{"formula": "Al/V co-substituted Pca2₁ HfO2 (Al on 6.25% of cation sites, V on 6.25% of cation sites)", "case": "stress-free, one quasi-random Hf28Al2V2O64 cell", "xc": "PBEsol", "average clamped static dielectric constant": 29.7, "static dielectric constant along the long a axis at fixed strain": 21.5, "static dielectric constant along b at fixed strain": 32.2, "static dielectric constant parallel to the polarization axis c at constant strain": 35.5}
{"formula": "gaseous AlH(OSiMe3)", "case": "name: hydrido(trimethylsiloxo)aluminium", "xc": "binary-encounter-Bethe (BEB) theory on Hartree-Fock orbitals with an ωB97M-V threshold", "remark": "not checked against measurements", "⟨σ_ion v⟩ for Maxwellian electrons at kT_e = 2 eV [m³/s]": 6.7e-16, "⟨σ_ion v⟩ for Maxwellian electrons at kT_e = 3 eV [m³/s]": 4.2e-15, "⟨σ_ion v⟩ for Maxwellian electrons at kT_e = 5 eV [m³/s]": 2.4e-14, "⟨σ_ion v⟩ for Maxwellian electrons at kT_e = 10 eV [m³/s]": 1.2e-13}
{"formula": "the aqueous cleavage of the Si-O bond of SiH2(OH)-OSiH3 (a cluster model of hydrogen silsesquioxane) by HF2⁻", "case": "3 further explicit waters, etchant at 1 mol/L, associative path", "xc": "r2SCAN-D4/SMD//B3LYP-D4", "remark": "this method missed its lab check", "G_rel of the reactant complex (RC) at 25 °C, with the infinitely separated reactants set to zero [kJ mol⁻¹]": 16.5, "free energy of the Si–F bond-forming transition state TS1 relative to the isolated reactants at 25 °C [kJ mol⁻¹]": 40.1, "Gibbs free energy of the intermediate (adduct) relative to the separated reactants at 25 °C [kJ mol⁻¹]": 24.4, "Gibbs free energy of the product complex relative to the separated reactants at 25 °C [kJ mol⁻¹]": 1.8}
{"formula": "non-crystalline In–Ga–Zn oxide with [In]:[Ga]:[Zn] = 1:1:4", "case": "O atom (neighbours Ga at 1.87 Å (which has 4 O), Zn at 1.95 Å (4 O), Zn at 2.03 Å (5 O), Zn at 2.20 Å (5 O); 3.74 Å from the defect) at an O vacancy (charge +2; the missing O was bonded to 1 In, 1 Ga and 1 Zn; nearest metals Ga at 1.9 Å, In at 2.1 Å, Zn at 2.3 Å, Zn at 3.2 Å and Zn at 3.3 Å)", "xc": "HSE06 on r2SCAN geometries", "remark": "such values missed their lab check; a learned potential made the glass; includes a lasting rearrangement of the glass", "¹⁷O QCC (C_Q) [MHz]": 1.02, "electric field gradient asymmetry parameter": 0.84}
{"formula": "atomic Cl adsorbed on bare hexagonal La2O3(0001)", "case": "coverage 0.83 per nm²", "xc": "rev-vdW-DF2//r2SCAN+rVV10", "remark": "not checked against measurements", "electronic adsorption energy ΔE_ads, exothermic negative [eV]": -1.80, "energy of adsorption from half an isolated Cl2 molecule [eV]": -0.38}
{"formula": "free-standing θ-Al2O3(010) slab (C2/m) with 7 cation layers", "case": "indexed on a 11.8 × 2.9 × 5.6 Å cell, bare", "xc": "r2SCAN+rVV10", "remark": "not checked against measurements; it may have no barrier to the lower form; only metastable", "effective coordination number in cation layer 1 from the surface, averaged over both faces": 3.5, "effective coordination number in cation layer 2 from the surface, averaged over both faces": 4.2, "effective coordination number in cation layer 3 from the surface, averaged over both faces": 4.9, "effective coordination number in cation layer 4 from the surface, averaged over both faces": 4.9}
{"formula": "gas-phase ion-pair formation e⁻ + Ti(NH2)2(NMe2)2 → Ti(NH2)(NMe2)2⁺ + NH2⁻ + e⁻", "xc": "B2GP-PLYP-D3(BJ)//ωB97X-D3(BJ)", "remark": "not checked against measurements", "0 K thermochemical limit for the reaction [eV]": 8.83}
{"formula": "the reaction CH2NC* → CH2* + CN* on Mo/N-terminated β-Mo2N(001)", "xc": "harmonic transition-state theory on rev-vdW-DF2", "remark": "this method missed its lab check on barriers", "common logarithm of the rate constant of the back reaction in s⁻¹ per site, at 300 °C and unit coverages": -1.1}
{"formula": "gas-phase dissociative ionization e⁻ + SnCl(OEt) → Sn(OEt)⁺ + Cl + 2 e⁻", "xc": "PBE0-D3(BJ)//ωB97X-D3(BJ)", "remark": "not checked against measurements", "0 K thermochemical limit for the reaction [eV]": 10.54}
{"formula": "single Sb atom on freestanding monolayer 1H-WS2 with one W and its six coordinating S atoms removed", "xc": "HSE06+rVV10 on r2SCAN+rVV10 geometries", "remark": "the same calculation in r2SCAN+rVV10 missed its lab check; the empty opening is metastable", "E_ads at the most favorable site, referenced to the isolated atom, positive for binding [eV]": 7.37, "energy of the lowest-energy site referenced to the adatom on the pristine sheet [eV]": -7.09}
{"formula": "the second transition state in the aqueous cleavage of the Si-Ge bond of SiH2F-GeH3 (a cluster model of SiGe) by water", "case": "3 further explicit waters, in pure water, associative path; at this point: Si-Ge breaks", "xc": "B3LYP-D4/C-PCM", "r(Si–Ge_leaving) [Å]": 3.394, "imaginary frequency magnitude [1/cm]": 57}
{"formula": "BuPO3H2 adsorbed on bare RuO2(110)", "case": "coverage 0.85 per nm², intact", "xc": "r2SCAN+rVV10", "remark": "the slab's magnetism is unchecked; the slab's magnetism is probably much exaggerated; at best metastable, as a reacted form is lower in r2SCAN+rVV10", "shortest interfacial O-Ru bond, adsorbate O to substrate Ru [Å]": 2.06, "shortest hydrogen-to-acceptor distance, O-H···O, with the H from the adsorbate [Å]": 1.41, "largest O-H bond length change upon adsorption [Å]": 0.098, "largest P-O bond length change upon adsorption [Å]": -0.058, "largest C-H bond length change upon adsorption [Å]": 0.020}
{"formula": "β-Si3N4 (0001) with surface densities of 6.0 nm⁻² for NH2 and 6.0 nm⁻² for NH", "case": "Al atom (in AlClH2N; bonded to N and Cl, and to 3 N of the surface) of the adsorbed product of the step N-AlMeCl* + NH3 → N-AlCl(NH2)* + CH4 (earlier: AlMe2Cl monomer binds at N-H and loses Me as CH4), coverage 0.67 per nm²", "xc": "PBEsol ΔSCF on r2SCAN+rVV10 geometries", "remark": "not checked against measurements; the product may have lower forms", "Al 2p3/2 binding energy shift relative to Al bonded to 2 C and Cl in gas-phase AlMe2Cl [eV]": -2.97}
{"formula": "gas-phase dissociative electron attachment e⁻ + Ir(iPr-amd)(CO) → Ir(iPr-amd)⁻ (rearranged) + CO", "case": "iPr-amd: N,N'-diisopropylacetamidinato", "xc": "r2SCAN-D4//ωB97X-D3(BJ)", "remark": "not checked against measurements; includes a large, rough spin-orbit shift; a ground state's spin is unsure", "0 K thermochemical limit for the reaction [eV]": 2.75}
{"formula": "one additional Na atom in an sp²-bonded amorphous BN network", "case": "charge +1, Fermi level at mid-gap, mean over cells' lowest sites", "xc": "PBEsol on r2SCAN geometries", "remark": "not checked against measurements; the glass is a bond-switching model; the glass settled further in some cells", "heat of solution relative to bulk Na [eV]": -1.41, "solution energy relative to a free Na atom [eV]": -2.56}
{"formula": "slab model of the antipolar orthorhombic Pbca Hf0.5Zr0.5O2 (010) surface (free-standing, 6 cation layers)", "case": "indexed on a 10.0 × 5.2 × 5.1 Å cell, Hf and Zr in alternate planes, with 5 H2O taken up on each face per 51 Å² cell", "xc": "one-shot HSE06 on r2SCAN+rVV10 orbitals and geometries", "remark": "not checked against measurements", "relative energy ΔE taking the bulk m-phase (P21/c) and isolated H2O at 0 K as zero [meV per cation]": 21.0, "parent bulk phase energy with the monoclinic (P21/c) bulk set to zero [meV per cation]": 54.8}
{"formula": "bond-breaking step N2H4* → NH2NH* + hydrogen adatom on rhodium (111) with a preadsorbed CH2CHCH2 density of 3.0 nm⁻²", "case": "1.01 nm² cell", "xc": "r2SCAN+rVV10//rev-vdW-DF2", "remark": "the same calculation in rev-vdW-DF2 missed its lab check on clean surfaces' barriers; the slab's lower magnetic state isn't used", "ETS − EIS, with the adsorbed reactant as initial state [eV]": 0.66, "Ea,rev (from separately adsorbed products) [eV]": 1.25, "ETS(covered) − ETS(clean), both relative to the gas phase [eV]": 0.34}
{"formula": "fragmentation of adsorbed Ta(CH3)3Cl2 into Ta(CH3)2Cl2 and CH3 adspecies on Al-terminated Al3Ta(110)", "xc": "r2SCAN+rVV10//rev-vdW-DF2", "remark": "the same calculation in rev-vdW-DF2 missed its lab check; an adsorbed state has a lower form, perhaps behind a barrier; DFT didn't follow the whole path", "ETS − EIS, with the adsorbed reactant as initial state [eV]": 0.39}
{"formula": "Cu3Sn", "sg": "P63/mmc", "xc": "r2SCAN", "remark": "not checked against measurements", "open-sheet share of the Fermi surface area [%]": 95, "fraction of the total Fermi surface area in closed hole pockets [%]": 5}
{"formula": "surface reaction IrF_ad → Ir_ad + F_ad on O/Ir(211) (O precoverage 11.0 atoms nm⁻²)", "case": "1.09 nm² cell", "xc": "optB88-vdW//rev-vdW-DF2", "remark": "the same calculation in rev-vdW-DF2 missed its lab check on clean surfaces' barriers; the layer rearranges into a higher form than its reference, and a lower one may exist; the barrier may be too high, as the path starts above the reactants' lowest state; the search may have missed a lower arrangement of the layer", "ETS − EIS, with the adsorbed reactant as initial state [eV]": 0.42}
{"formula": "a free-standing (001) film of 6 cation layers cut from monoclinic (P21/c) HfO2", "case": "with 2 × (O replaced by 2 F) on each face per 26 Å² cell", "xc": "one-shot HSE06 on r2SCAN+rVV10 orbitals and geometries", "remark": "not checked against measurements", "surface energy (mean of both faces, relative to the crystal and free HF and H2O at 0 K) [J/m²]": -0.96, "formation energy relative to bulk monoclinic P21/c and gas-phase HF and H2O at 0 K [meV per cation]": -263.1, "total-energy change per oxygen atom of the bare film replaced by 2 F, with uptake of HF and release of H2O (exothermic if negative) [eV]": -2.119, "ionization energy shift with respect to the bare film (referenced to the bulk band edge, average of both faces) [eV]": 1.71}
{"formula": "the reaction AlH(N(CH3)2)2* → AlH(N(CH3)2)* + N(CH3)2* on Al/Co-terminated CoAl(110)", "xc": "optB88-vdW//rev-vdW-DF2", "remark": "the same calculation in rev-vdW-DF2 missed its lab check", "ETS − EIS, with the adsorbed reactant as initial state [eV]": 0.74, "transition-state energy referenced to the vapor-phase reactant [eV]": -2.54}
{"formula": "*AlH(CH3)2F → *AlH(CH3)2 + *F on Al3Ti(110) (Al-terminated)", "xc": "rev-vdW-DF2", "Al-F bond length in the transition state (breaking bond) [Å]": 2.31, "magnitude of the imaginary frequency at the transition state in the rigid-slab approximation [1/cm]": 110, "Bader charge on the adsorbate in the transition state (net) [e]": -1.46, "ΔZPE‡ (forward) [eV]": -0.04}
{"formula": "AlN", "sg": "P63mc", "case": "(0001) intrinsic stacking fault with ...ABABCBCB... stacking, under 2% tensile biaxial strain in the plane", "xc": "PBEsol on r2SCAN geometries", "electron potential-energy step across the fault, towards the cation face [eV]": -0.347}
{"formula": "In–O bond cleavage in InF2(H2O)-OIn(OH)2(H2O) (a cluster model of In2O3) by F⁻ in aqueous solution", "case": "3 further explicit waters, etchant at 1 mol/L, a path on which the metal first binds the new group", "xc": "LC-ωPBE-D3(BJ)/SMD//B3LYP-D4", "remark": "this method missed its lab check; the change with temperature is unreliable; the metal has fewer neighbors than in many solids, so may react far more easily than its film; the metal may hold too few waters; ωB97M-V's barriers on metals are below measured ones; forms with a further bridge, which can be much lower, were left out", "log10 of the reaction rate per bond in 1/s from the Eyring equation at 80 °C with 1 M etchant": 5.1}
{"formula": "aqueous [In(C2H3N3)(OH)(H2O)4]²⁺", "case": "octahedral, singlet, ligand bound by 1 ring N, protonated at ring N; ligand, in any protonation state: 1,2,3-triazole", "xc": "B3LYP-D4/C-PCM with no outer waters", "O–H bond length for the most positively charged H [Å]": 0.973, "zero-point energy (ZPE) [kJ mol⁻¹]": 452.9, "coordination number of In": 6}
{"formula": "GaSb", "sg": "F-43m", "case": "Sb replacing Ga at the coherent twin interface with (111) twin plane, a rotation twin, charge 0", "xc": "r2SCAN", "remark": "not checked against measurements", "segregation energy at the site closest to the fault plane (negative = bound) [eV]": -0.076, "segregation energy at the lowest-energy site near the fault (negative = bound) [eV]": -0.154, "Δγ per 1% of sites (dilute random solution estimate) [mJ/m²]": -1.6}
{"formula": "polar orthorhombic (Pca21) Hf0.5Zr0.5O2 with Ce on 6.25% of the cation sites", "case": "(001) film at +3% biaxial strain, one quasi-random Hf15Zr15Ce2O64 cell", "xc": "r2SCAN+rVV10", "Bader charge of Ce (average) [e]": 2.42, "Bader charge of Hf (average) [e]": 2.73, "Bader charge of Zr (average) [e]": 2.69, "Bader charge of O (average) [e]": -1.35}
{"formula": "F⁻-assisted hydrolysis of the Si–N bond in the silicon nitride cluster model Si(NHSiH3)2F-NHSiH3 in aqueous solution", "case": "3 further explicit waters, etchant at 1 mol/L, associative path", "xc": "ωB97M-V/SMD//B3LYP-D4", "remark": "this method missed its lab check; the change with temperature is unreliable; ωB97M-V's Si-N barriers are far below those from measured etch rates", "Gibbs free energy of activation ΔG‡ at 80 °C for the greatest climb from the reactants or any previously reached minimum [kJ mol⁻¹]": 72.7, "log10 of the reaction rate per bond in 1/s from the Eyring equation at 80 °C with 1 M etchant": 2.1}
{"formula": "F on O's site in amorphous In-Ga-Zn oxide (In:Ga:Zn = 1:3:2)", "case": "at an O site originally bonded to Ga at 1.84 Å, Ga at 1.85 Å, Zn at 1.99 Å, Fermi level at the conduction band minimum, against ½F2 and ½O2", "xc": "r2SCAN", "remark": "a learned potential made the glass; not checked against measurements; one site in one model; the ion has left its site, so it's more like an interstitial near a neutral vacancy", "formation energy of the defect in the -1 charge state [eV]": 0.53}
{"formula": "sp²-bonded amorphous BN", "case": "reaction B-N + NH3 → B-NH2 + H-N of one molecule with one B-N bond, at one 1.46 Å bond picked as typical, with the attacked B bonded to 3 N, and the leaving N to 3 B at angles of 106° and 128° to the bond", "xc": "r2SCAN+rVV10", "remark": "not checked against measurements; the glass is a bond-switching model; other bonds change too; the molecule is no longer intact at the start", "pre-reaction complex (PRC) formation energy from the free gas molecule and the empty glass host [eV]": 0.20}
{"formula": "manganese impurity at the CSL Σ5 (310)[001] symmetric tilt boundary in fcc copper", "case": "most stable site, one solute atom per 0.81 nm²", "xc": "r2SCAN", "nearest Cu neighbor distance of the Mn solute [Å]": 2.64, "Q_Bader(Mn solute) [e]": 0.84, "Hirshfeld magnetic moment of the manganese solute [μB]": 4.18, "atomic volume of the Mn solute (Voronoi) [Å^3]": 14.6}